LAK on r²SCAN geometries gives a Ga atom (bonded to 4 O; 3.75 Å from the defect) at an O vacancy (charge 0; the missing O was bonded to 1 In and 2 Ga; nearest metals Ga at 1.6 Å, In at 1.9 Å, Ga at 2.4 Å, Zn at 2.8 Å and In at 3.6 Å) in amorphous In-Ga-Zn-O (In:Ga:Zn = 1:2:1) (remark: such values missed their lab check; a learned potential made the glass) a C_Q(⁷¹Ga) of 17.9 MHz.
r2SCAN predicts that a Ga atom (bonded to 4 O; 3.74 Å from the defect) at an O vacancy holding one H (charge +1; as H on metal; the missing O was bonded to 2 Ga and 1 Zn; nearest metals Ga at 2.1 Å, Zn at 2.4 Å, Ga at 2.5 Å, Ga at 2.6 Å and Zn at 3.2 Å) in amorphous Ga-Zn-O with Ga:Zn = 2:1 (remark: such values missed their lab check; a learned potential made the glass; the sign means little, as η is near 1) has a C_Q(⁷¹Ga) of 19.4 MHz and a ηQ of 0.94.
LAK on r²SCAN geometries gives a Ga atom (bonded to 5 O; 3.23 Å from the defect) at interstitial H (charge -1; as H on metal; nearest metals Ga at 1.6 Å, Ga at 1.7 Å, Ga at 2.8 Å, Ga at 3.0 Å and Ga at 3.1 Å) in amorphous Ga-Zn-O with Ga:Zn = 5:1 (remark: such values missed their lab check; a learned potential made the glass; usually not the lowest form at this charge) a C_Q(⁷¹Ga) of 14.9 MHz.
r²SCAN with semicore states gives a Ga atom (bonded to 4 O at 1.83 to 1.89 Å) in amorphous In-Ga-Zn-O (In:Ga:Zn = 3:2:1) (quenched structure 3, no defects) (remark: such values missed their lab check; a learned potential made the glass) a C_Q(⁷¹Ga) of -18.6 MHz.
r2SCAN predicts that a Ga atom (neighbours O at 1.79, 1.85, 1.86 and 1.99 Å; nearest metal Ga at 2.84 Å; 2.8 Å from the defect) at an O vacancy (charge +2; the missing O was bonded to 3 Ga; nearest metals Ga at 1.8 Å, Ga at 2.1 Å, Ga at 2.8 Å, In at 3.1 Å and Ga at 3.5 Å) in amorphous In-Ga-O with In:Ga = 1:2 (remark: such values missed their lab check; a learned potential made the glass) has a C_Q(⁷¹Ga) of 29.6 MHz and a ηQ of 0.37.
r2SCAN predicts that a Ga atom (bonded to 4 O; 3.56 Å from the defect) at interstitial H (charge +1; as a hydroxyl; nearest metals Zn at 2.3 Å, In at 2.6 Å, Ga at 2.8 Å, Zn at 2.9 Å and Ga at 2.9 Å) in amorphous In-Ga-Zn-O (In:Ga:Zn = 1:3:2) (remark: such values missed their lab check; a learned potential made the glass; includes a lasting rearrangement of the glass) has a C_Q(⁷¹Ga) of 11.8 MHz and a ηQ of 0.57.
LAK on r²SCAN geometries predicts that a Ga atom (bonded to 5 O; 3.39 Å from the defect) at an O vacancy holding one H (charge -1; as H on metal; the missing O was bonded to 3 Ga; nearest metals Ga at 1.8 Å, Ga at 1.8 Å, Ga at 2.6 Å, Ga at 3.4 Å and Ga at 3.5 Å) in amorphous In-Ga-O with In:Ga = 1:5 (remark: such values missed their lab check; a learned potential made the glass; metals trap two of the electrons, and in HSE06 such forms are almost never as stable as charge +1; includes a lasting rearrangement of the glass) has a C_Q(⁷¹Ga) of 28.4 MHz.
r2SCAN predicts that a Ga atom (bonded to 5 O; 2.76 Å from the defect) at an O vacancy (charge 0; the missing O was bonded to 2 In and 2 Ga; nearest metals Ga at 1.6 Å, In at 1.8 Å, In at 2.5 Å, Ga at 2.8 Å and Zn at 2.9 Å) in amorphous In-Ga-Zn-O (In:Ga:Zn = 2:3:1) (remark: such values missed their lab check; a learned potential made the glass) has a C_Q(⁷¹Ga) of 14.7 MHz and a ηQ of 0.13.
r²SCAN with semicore states gives a Ga atom (bonded to 4 O at 1.81 to 1.88 Å) in amorphous Ga-Zn-O with Ga:Zn = 1:2 (quenched structure 5, no defects) (remark: such values missed their lab check; a learned potential made the glass) a C_Q(⁷¹Ga) of -12.5 MHz.
r²SCAN with semicore states predicts that a Ga atom (bonded to 4 O at 1.82 to 1.89 Å) (the lower in coupling of 2 such) in amorphous Ga-Zn-O with Ga:Zn = 1:5 (quenched structure 7, no defects) (remark: such values missed their lab check; a learned potential made the glass) has a C_Q(⁷¹Ga) of 13.7 MHz.
r2SCAN gives a Ga atom (bonded to 5 O; 3.03 Å from the defect) at interstitial H (charge +1; as a hydroxyl; nearest metals Ga at 2.4 Å, Ga at 2.5 Å, Ga at 2.8 Å, Ga at 3.0 Å and Ga at 3.1 Å) in am-Ga₂O₃ (remark: such values missed their lab check; a learned potential made the glass; includes a lasting rearrangement of the glass) a C_Q(⁷¹Ga) of -18.5 MHz and a ηQ of 0.14.
r²SCAN with semicore states predicts that a Ga atom (bonded to 4 O at 1.84 to 1.90 Å) in amorphous In-Ga-O with In:Ga = 2:1 (quenched structure 6, no defects) (remark: such values missed their lab check; a learned potential made the glass) has a C_Q(⁷¹Ga) of 24.0 MHz.
LAK on r²SCAN geometries gives a Ga atom (neighbours O at 1.89, 1.94, 2.04 and 2.06 Å; H at 1.59 Å; nearest metal Ga at 3.06 Å; 1.59 Å from the defect) at an O vacancy holding one H (charge +1; as H on metal; the missing O was bonded to 1 In and 2 Ga; nearest metals Ga at 2.0 Å, In at 2.1 Å, Ga at 2.2 Å, Ga at 3.1 Å and In at 3.6 Å) in amorphous In-Ga-Zn-O (In:Ga:Zn = 1:4:1) (remark: such values missed their lab check; a learned potential made the glass) a C_Q(⁷¹Ga) of -23.4 MHz and a ηQ of 0.89.
LAK on r²SCAN geometries predicts that a Ga atom (bonded to 4 O; 3.35 Å from the defect) at an O vacancy holding two H (charge 0; as two H on metals; the missing O was bonded to 2 Ga and 1 Zn; nearest metals Ga at 1.8 Å, Zn at 2.0 Å, Zn at 3.0 Å, Zn at 3.1 Å and Ga at 3.2 Å) in amorphous Ga-Zn-O with Ga:Zn = 1:1 (remark: such values missed their lab check; a learned potential made the glass; includes a lasting rearrangement of the glass) has a C_Q(⁷¹Ga) of -18.2 MHz.
LAK on r²SCAN geometries predicts that a Ga atom (bonded to 4 O; 3.15 Å from the defect) at interstitial H (charge -1; as a hydroxyl; nearest metals In at 2.4 Å, Ga at 2.4 Å, Ga at 2.5 Å, Ga at 2.8 Å and Ga at 3.1 Å) in amorphous In-Ga-O with In:Ga = 1:1 (remark: such values missed their lab check; a learned potential made the glass; it may ionize in a larger cell; metals trap two of the electrons, and in HSE06 such forms are almost never as stable as charge +1) has a C_Q(⁷¹Ga) of 16.0 MHz.
LAK on r²SCAN geometries predicts that a Ga atom (bonded to 4 O; 2.44 Å from the defect) at an O vacancy (charge 0; the missing O was bonded to 2 In and 1 Ga; nearest metals In at 1.4 Å, In at 2.3 Å, Ga at 2.4 Å, In at 3.1 Å and Zn at 3.2 Å) in amorphous InGaZnO₄ generated with a cooling rate of 3 K/ps (remark: such values missed their lab check; a learned potential made the glass) has a C_Q(⁷¹Ga) of -28.7 MHz.
LAK on r²SCAN geometries gives a Ga atom (bonded to 4 O; 3.65 Å from the defect) at an O vacancy (charge +2; the missing O was bonded to 2 In and 1 Ga; nearest metals Ga at 2.0 Å, In at 2.4 Å, In at 2.4 Å, Zn at 3.1 Å and Ga at 3.3 Å) in amorphous In-Ga-Zn oxide (In:Ga:Zn = 2:1:2) (remark: such values missed their lab check; a learned potential made the glass; the sign means little, as η is near 1) a C_Q(⁷¹Ga) of 7.4 MHz.
r2SCAN gives a Ga atom (bonded to 4 O; 3.87 Å from the defect) at an O vacancy (charge 0; the missing O was bonded to 1 Ga and 2 Zn; nearest metals Zn at 1.3 Å, Ga at 1.6 Å, Ga at 2.8 Å, Zn at 2.9 Å and Zn at 3.4 Å) in amorphous In-Ga-Zn oxide (In:Ga:Zn = 1:3:6) (remark: such values missed their lab check; a learned potential made the glass; the sign means little, as η is near 1) a C_Q(⁷¹Ga) of 17.2 MHz and a ηQ of 0.93.
LAK on r²SCAN geometries gives a Ga atom (bonded to 5 O; 3.70 Å from the defect) at interstitial H (charge -1; as H on metal; nearest metals Zn at 1.8 Å, Ga at 1.8 Å, Zn at 2.2 Å, Zn at 2.5 Å and Zn at 2.7 Å) in amorphous In-Ga-Zn-O (In:Ga:Zn = 1:1:4) (remark: such values missed their lab check; a learned potential made the glass; usually not the lowest form at this charge) a C_Q(⁷¹Ga) of -10.3 MHz.